Simulation summary

r2SCAN gives trigonal K2Li3In3O7 [P31m, No. 157] a magnetic moment of 0.0 μ_B/atom.
r2SCAN gives rhombohedral K3Cu3NiF12 [R-3m, No. 166] a maximum on-site magnetic moment of 1.57 μB, a volume magnetization μ0M of 0.10 T and a magnitude of the spin polarisation of the Fermi-level density of states of 100 %.
r2SCAN predicts that Ba(IO3)2·H2O [C2/c] has a magnetic moment of 0.0 μ_B/atom.
r2SCAN predicts that CuTiS2 [Pnma] (no spin) has an enthalpy of formation of -1.0 eV/atom.
r2SCAN gives Li2BeF4 [Pbam] a magnetic moment of 0.0 μ_B/atom.
HSE06 predicts that monoclinic RbLuSiO4 [P21, No. 4] has a computed energy band gap of 6.2 eV.
PBE gives tetragonal Ca5Ga3 [I4/mcm, No. 140] a density of 2.88 g cm⁻³, a decomposition energy ΔEd (compound minus competing phases) of 1 meV/atom, a cohesion energy of 2.56 eV/atom and a DOS at EF of 0.70 per eV per atom.
r²SCAN+rVV10 predicts that monoclinic K4Sr3Bi3Se10 [C2/m, No. 12] has a density of 5.02 g cm⁻³, a decomposition energy ΔEd (compound minus competing phases) of 64 meV/atom, a cohesion energy of 3.53 eV/atom and a DOS at EF of 0.69 per eV per atom.